First-principles data

intermediate in the aqueous cleavage of the Si-Si bond of Si(SiH3)(OH)2-SiH3 (a cluster model of silicon) by HF with HCl, 3 further explicit waters, etchant at 1 mol/L, its parts already together, associative path; at this point: adduct by ωB97M-V/SMD//B3LYP-D4 -> Si(central)–Si(leaving) Wiberg index 0.80, IAO charge on the central Si atom 1.22 e, IAO charge on the leaving Si 0.14 e, WBI(Si–F, new bond) 0.40
the first transition state in the aqueous cleavage of the Si-Si bond of Si(OH)3-SiH3 (a cluster model of silicon) by HO2⁻ (keeping its O-O bond), 3 further explicit waters, etchant at 1 mol/L, associative path; at this point: Si-O forms by ωB97M-V/SMD//B3LYP-D4 -> Si(central)–Si(leaving) Wiberg index 0.89, IAO charge on the central Si atom 1.53 e, IAO charge on the leaving Si 0.29 e, Wiberg bond index of the forming Si–O bond 0.18
first transition state in the aqueous cleavage of the Si-Si bond of Si(SiH3)F2-SiH3 (a cluster model of silicon) by water (helped by F⁻), 3 further explicit waters, etchant at 1 mol/L, associative path; at this point: Si-O forms and 2 H transfers by ωB97M-V/SMD//B3LYP-D4 -> Si(central)–Si(leaving) Wiberg index 0.92, IAO charge on the central Si atom 1.16 e, IAO charge on the leaving Si 0.32 e, Wiberg bond index of the forming Si–O bond 0.41
the first intermediate in the aqueous cleavage of the Si-Si bond of Si(OH)3-SiH3 (a cluster model of silicon) by OH⁻ with N(CH3)4⁺, 3 further explicit waters, etchant at 1 mol/L, its parts already together, associative path; at this point: adduct by ωB97M-V/SMD//B3LYP-D4 -> Si(central)–Si(leaving) Wiberg index 0.84, IAO charge on the central Si atom 1.53 e, IAO charge on the leaving Si 0.22 e
second transition state in the aqueous cleavage of the Si-Si bond of SiHF-Si on an edge of a ten-atom cage cut from silicon and capped with H, as on a (100) face (a cluster model of silicon) by water, 3 further explicit waters, in pure water, associative path; at this point: Si-Si breaks by ωB97M-V/SMD//B3LYP-D4 -> Si(central)–Si(leaving) Wiberg index 0.09, IAO charge on the central Si atom 1.28 e, IAO charge on the leaving Si -0.41 e
the first transition state in the aqueous cleavage of the Si-Si bond of SiF2-Si on an edge of a ten-atom cage cut from silicon and capped with H, as on a (100) face (a cluster model of silicon) by HF, 3 further explicit waters, etchant at 1 mol/L, associative path; at this point: Si-F forms and H transfer by ωB97M-V/SMD//B3LYP-D4 -> Si(central)–Si(leaving) Wiberg index 0.93, IAO charge on the central Si atom 1.19 e, IAO charge on the leaving Si -0.01 e, Wiberg bond index of the forming Si–F bond 0.15
first intermediate in the aqueous cleavage of the Si-Si bond of Si(OSiH3)3-SiH3 (a cluster model of silicon under its native oxide) by F⁻, 3 further explicit waters, etchant at 1 mol/L, associative path; at this point: adduct by ωB97M-V/SMD//B3LYP-D4 -> Si(central)–Si(leaving) Wiberg index 0.88, IAO charge on the central Si atom 1.53 e, IAO charge on the leaving Si 0.28 e, WBI(Si–F, new bond) 0.44
the first transition state in the aqueous cleavage of the Si-Si bond of Si(SiH3)(OH)2-SiH3 (a cluster model of silicon) by HF with HCl, 3 further explicit waters, etchant at 1 mol/L, its parts already together, associative path; at this point: Si-F forms and H transfer by ωB97M-V/SMD//B3LYP-D4 -> Si(central)–Si(leaving) Wiberg index 0.88, IAO charge on the central Si atom 1.11 e, IAO charge on the leaving Si 0.25 e, Wiberg bond index of the forming Si–F bond 0.22
second intermediate in the aqueous cleavage of the Si-Si bond of SiH2(OH)-SiF3 (a cluster model of silicon) by water, 3 further explicit waters, in pure water, associative path; at this point: adduct by ωB97M-V/SMD//B3LYP-D4 -> Si(central)–Si(leaving) Wiberg index 0.66, IAO charge on the central Si atom 1.04 e, IAO charge on the leaving Si 1.37 e
second transition state in the aqueous oxidation of the Si-Si bond of Si(SiH3)(PH2)(OH)-SiH3 (a cluster model of silicon with phosphorus) by peracetic acid, 3 further explicit waters, etchant at 1 mol/L, multistep oxidation; at this point: Si-O forms, Si-Si breaks and O-O breaks by ωB97M-V/SMD//B3LYP-D4 -> Si(central)–Si(leaving) Wiberg index 0.78, IAO charge on the central Si atom 0.87 e, IAO charge on the leaving Si 0.34 e
transition state in the aqueous oxidation of the Si-Si bond of Si(SiH3)(OH)2-SiH3 (a cluster model of silicon) by H2SO5, 3 further explicit waters, etchant at 1 mol/L, its parts already together, one-step oxidation; at this point: 2 Si-O bonds form, Si-Si breaks, O-O breaks and H transfer by ωB97M-V/SMD//B3LYP-D4 -> Si(central)–Si(leaving) Wiberg index 0.71, IAO charge on the central Si atom 1.11 e, IAO charge on the leaving Si 0.44 e, Wiberg bond index of the forming Si–O bond 0.11
first transition state in the aqueous oxidation of the Si-Si bond of SiH(SiH3)F-SiH3 (a cluster model of silicon) by peracetic acid, 3 further explicit waters, etchant at 1 mol/L, multistep oxidation; at this point: Si-O forms and 2 H transfers by ωB97M-V/SMD//B3LYP-D4 -> Si(central)–Si(leaving) Wiberg index 0.95, IAO charge on the central Si atom 0.76 e, IAO charge on the leaving Si 0.34 e, Wiberg bond index of the forming Si–O bond 0.36
the intermediate in the aqueous cleavage of the Si-Si bond of Si(SiH3)(CH3)(OH)-SiH3 (a cluster model of silicon with carbon) by HF, 3 further explicit waters, etchant at 1 mol/L, associative path; at this point: adduct by ωB97M-V/SMD//B3LYP-D4 -> Si(central)–Si(leaving) Wiberg index 0.76, IAO charge on the central Si atom 1.11 e, IAO charge on the leaving Si 0.12 e, WBI(Si–F, new bond) 0.36
aqueous species Si(OH)$_{3}$–SiH$_{2}$OH, prior to attack on the bond marked by the dash by ωB97M-V/SMD//B3LYP-D4 -> Si(central)–Si(leaving) Wiberg index 0.88, IAO charge on the central Si atom 1.54 e, IAO charge on the leaving Si 0.78 e, HOMO eigenvalue -10.023 eV, energy of the lowest unoccupied molecular orbital (which may be diffuse) 0.666 eV
transition state in the aqueous cleavage of the Si-Si bond of Si(SiH3)2(OH)-SiH3 (a cluster model of silicon) by acid hydrolysis with H3O⁺, 3 further explicit waters, etchant at 1 mol/L, direct path with no adduct; at this point: Si-O forms, Si-Si breaks and 3 H transfers by ωB97M-V/SMD//B3LYP-D4 -> Si(central)–Si(leaving) Wiberg index 0.08, IAO charge on the central Si atom 1.01 e, IAO charge on the leaving Si -0.25 e, Wiberg bond index of the forming Si–O bond 0.71
the intermediate in the aqueous oxidation of the Si-Si bond of Si(OH)F-Si on an edge of a ten-atom cage cut from silicon and capped with H, as on a (100) face (a cluster model of silicon) by HO2⁻, 3 further explicit waters, etchant at 1 mol/L, multistep oxidation; at this point: adduct by ωB97M-V/SMD//B3LYP-D4 -> Si(central)–Si(leaving) Wiberg index 0.86, IAO charge on the central Si atom 1.21 e, IAO charge on the leaving Si -0.04 e
first transition state in the aqueous cleavage of the Si-Si bond of Si(SiH3)(PH2)(OH)-SiH3 (a cluster model of silicon with phosphorus) by HF, 3 further explicit waters, etchant at 1 mol/L, associative path; at this point: Si-F forms and 2 H transfers by ωB97M-V/SMD//B3LYP-D4 -> Si(central)–Si(leaving) Wiberg index 0.92, IAO charge on the central Si atom 0.82 e, IAO charge on the leaving Si 0.30 e, Wiberg bond index of the forming Si–F bond 0.28
second transition state in the aqueous oxidation of the Si-Si bond of SiF-Si at a corner of a ten-atom cage cut from silicon and capped with H, as on a (111) face (a cluster model of silicon) by peracetic acid, 3 further explicit waters, etchant at 1 mol/L, multistep oxidation; at this point: Si-O forms, Si-Si breaks, O-O breaks and H transfer by ωB97M-V/SMD//B3LYP-D4 -> Si(central)–Si(leaving) Wiberg index 0.76, IAO charge on the central Si atom 0.84 e, IAO charge on the leaving Si 0.18 e
second transition state in the aqueous cleavage of the Si-Si bond of Si(OH)3-SiH3 (a cluster model of silicon) by water, 3 further explicit waters, in pure water, associative path; at this point: Si-Si breaks and H transfer by ωB97M-V/SMD//B3LYP-D4 -> Si(central)–Si(leaving) Wiberg index 0.30, IAO charge on the central Si atom 1.83 e, IAO charge on the leaving Si -0.22 e
second transition state in the aqueous oxidation of the Si-Si bond of Si(GeH3)2(OH)-SiH3 (a cluster model of SiGe) by H2O2, 3 further explicit waters, etchant at 1 mol/L, multistep oxidation; at this point: Si-O forms, Si-Si breaks, O-O breaks and H transfer by ωB97M-V/SMD//B3LYP-D4 -> Si(central)–Si(leaving) Wiberg index 0.76, IAO charge on the central Si atom 0.84 e, IAO charge on the leaving Si 0.35 e
second intermediate in the aqueous oxidation of the Si-Si bond of SiH2(OH)-SiH2CH3 (a cluster model of carbon-doped silicon) by peracetic acid, 3 further explicit waters, etchant at 1 mol/L, multistep oxidation; at this point: adduct by ωB97M-V/SMD//B3LYP-D4 -> Si(central)–Si(leaving) Wiberg index 0.96, IAO charge on the central Si atom 0.78 e, IAO charge on the leaving Si 0.59 e
the first intermediate in the aqueous cleavage of the Si-Si bond of Si(SiH3)(OH)2-SiH3 (a cluster model of silicon) by OH⁻, 3 further explicit waters, etchant at 1 mol/L, associative path; at this point: adduct by ωB97M-V/SMD//B3LYP-D4 -> Si(central)–Si(leaving) Wiberg index 0.74, IAO charge on the central Si atom 1.23 e, IAO charge on the leaving Si 0.12 e
transition state in the aqueous cleavage of the Si-Si bond of SiH(GeH3)(SiH3)-SiH3 (a cluster model of SiGe) by water, 3 further explicit waters, in pure water, direct path with no adduct; at this point: Si-O forms, Si-Si breaks and 4 H transfers by ωB97M-V/SMD//B3LYP-D4 -> Si(central)–Si(leaving) Wiberg index 0.08, IAO charge on the central Si atom 0.67 e, IAO charge on the leaving Si -0.22 e, Wiberg bond index of the forming Si–O bond 0.68
intermediate in the aqueous cleavage of the Si-Si bond of Si(SiH3)F2-SiH3 (a cluster model of silicon) by HCl, 3 further explicit waters, etchant at 1 mol/L, its parts already together, associative path; at this point: adduct by ωB97M-V/SMD//B3LYP-D4 -> Si(central)–Si(leaving) Wiberg index 0.94, IAO charge on the central Si atom 1.07 e, IAO charge on the leaving Si 0.35 e, WBI(Si–Cl, new bond) 0.25
first transition state in the aqueous cleavage of the Si-Si bond of SiH2(OH)-SiF3 (a cluster model of silicon) by HF, 3 further explicit waters, etchant at 1 mol/L, associative path; at this point: Si-F forms and 2 H transfers by ωB97M-V/SMD//B3LYP-D4 -> Si(central)–Si(leaving) Wiberg index 0.86, IAO charge on the central Si atom 0.86 e, IAO charge on the leaving Si 1.58 e, Wiberg bond index of the forming Si–F bond 0.30
first transition state in the aqueous oxidation of the Si-Si bond of Si(SiH3)F2-SiH3 (a cluster model of silicon) by HOCl, 3 further explicit waters, etchant at 1 mol/L, multistep oxidation; at this point: Si-O forms and H transfer by ωB97M-V/SMD//B3LYP-D4 -> Si(central)–Si(leaving) Wiberg index 0.94, IAO charge on the central Si atom 1.12 e, IAO charge on the leaving Si 0.34 e, Wiberg bond index of the forming Si–O bond 0.22
first transition state in the aqueous cleavage of the Si-Si bond of SiH2(OH)-SiH2OH (a cluster model of silicon) by HF2⁻, 3 further explicit waters, etchant at 1 mol/L, associative path; at this point: Si-F forms and 2 H transfers by ωB97M-V/SMD//B3LYP-D4 -> Si(central)–Si(leaving) Wiberg index 0.93, IAO charge on the central Si atom 0.80 e, IAO charge on the leaving Si 0.81 e, Wiberg bond index of the forming Si–F bond 0.13
second transition state in the aqueous cleavage of the Si-Si bond of SiH(OH)-Si on an edge of a ten-atom cage cut from silicon and capped with H, as on a (100) face (a cluster model of silicon) by HF2⁻, 3 further explicit waters, etchant at 1 mol/L, associative path; at this point: Si-Si breaks by ωB97M-V/SMD//B3LYP-D4 (remark: the vibrations don't confirm a saddle) -> Si(central)–Si(leaving) Wiberg index 0.06, IAO charge on the central Si atom 1.29 e, IAO charge on the leaving Si -0.41 e
intermediate in the aqueous cleavage of the Si-Si bond of Si(SiH3)2(OH)-SiH3 (a cluster model of silicon) by HF with H3O⁺, 3 further explicit waters, etchant at 1 mol/L, its parts already together, associative path; at this point: adduct by ωB97M-V/SMD//B3LYP-D4 -> Si(central)–Si(leaving) Wiberg index 0.84, IAO charge on the central Si atom 0.68 e, IAO charge on the leaving Si 0.19 e, WBI(Si–F, new bond) 0.32
first transition state in the aqueous cleavage of the Si-Si bond of Si(SiH3)3-SiH3 (a cluster model of silicon) by F⁻, 3 further explicit waters, etchant at 1 mol/L, direct path with no adduct; at this point: Si-F forms and Si-Si breaks by ωB97M-V/SMD//B3LYP-D4 -> Si(central)–Si(leaving) Wiberg index 0.21, IAO charge on the central Si atom 0.51 e, IAO charge on the leaving Si -0.21 e, Wiberg bond index of the forming Si–F bond 0.55
the intermediate in the aqueous oxidation of the Si-Si bond of Si(SiH3)F2-SiH3 (a cluster model of silicon) by H2SO5, 3 further explicit waters, etchant at 1 mol/L, its parts already together, multistep oxidation; at this point: adduct by ωB97M-V/SMD//B3LYP-D4 -> Si(central)–Si(leaving) Wiberg index 0.90, IAO charge on the central Si atom 1.17 e, IAO charge on the leaving Si 0.31 e, WBI(Si–O, new bond) 0.41
first transition state in the aqueous cleavage of the Si-Si bond of SiH(SiH3)F-SiH3 (a cluster model of silicon) by OH⁻, 3 further explicit waters, etchant at 1 mol/L, associative path; at this point: Si-O forms and 2 H transfers by ωB97M-V/SMD//B3LYP-D4 -> Si(central)–Si(leaving) Wiberg index 0.97, IAO charge on the central Si atom 0.72 e, IAO charge on the leaving Si 0.37 e, Wiberg bond index of the forming Si–O bond 0.14